DFT results

PBEsol predicts that SnGe2STe2 (P3m1, No. 156) has a calculated band gap of 0.3 eV.

PBEsol gives Ta3Ti3N4 (P4mm, No. 99) (at the lattice parameters of Ta3W3N4) a N(E) within ~0.2 eV of EF of 0.472 states/eV per atom.

r2SCAN gives MgRh2Al (P4/mmm, No. 123) a K0 of 174 GPa.

DD-r2SCANH predicts that h-boron nitride has a calculated band gap of 6.7 eV. Experimentally, it has a band gap of 6.4 eV (hexagonal, approximate).